Calculated properties

crystal & symmetry & method & lowest zone-center optical phonon frequency (negative if imaginary) [cm⁻¹] \\
\hline
PtCaGeSi2 & I4mm & GGA-PBEsol & 98.73 \\